crystal & case & theory & remark & result \\
\hline
polar orthorhombic ZrO2 (space group 29) with cation-site Sb at 12.5% and compensating O vacancies on 3.12% of the O sublattice & stress-free, one quasi-random Zr28Sb4O62 cell & r2SCAN+rVV10 & not checked against measurements & computed band gap (counting any defect levels) 2.58 eV \\
O-deficient, Sc-doped monoclinic HfO2 (P21/c), 6.25% of cation sites holding Sc and 1.56% of O sites empty for charge neutrality & clamped to the polar phase's (111) plane at -2% biaxial strain, in its own lowest orientation, one quasi-random Hf30Sc2O63 cell & GGA-PBEsol & not checked against measurements; the monoclinic phase is strongly distorted & computed band gap (counting any defect levels) 3.80 eV \\
polar orthorhombic (Pca21) Hf0.5Zr0.5O2 with Si on 9.38% of the cation sites & stress-free, one quasi-random Zr15Hf14Si3O64 cell & HSE06 on r2SCAN+rVV10 geometries & not checked against measurements & computed band gap (counting any defect levels) 5.51 eV \\
Sc-doped wurtzite GaN with Sc on 50% of cation sites & (0001) film at -2% biaxial strain, one quasi-random Ga24Sc24N48 cell, uniform polarization reversal through the layered hexagonal structure & HSE06 on r2SCAN+rVV10 geometries & - & computed band gap (at the transition state) 2.69 eV \\